HSE predicts that Cs2PdGeO4 [No. 84] has a calculated Eg^dir of 1.86 eV and a calculated electronic band gap Eg with SOC included of 1.84 eV.
HSE gives Mg2ThTe4 [Pnma] a calculated Eg^dir of 0.74 eV and a calculated electronic band gap Eg with SOC included of 0.57 eV.
HSE predicts that Na2Sn(SH)6 [R-3] has a calculated Eg^dir of 3.39 eV.
HSE gives SnPO4 [No. 5] a calculated Eg^dir of 5.22 eV and a calculated electronic band gap Eg with SOC included of 4.89 eV.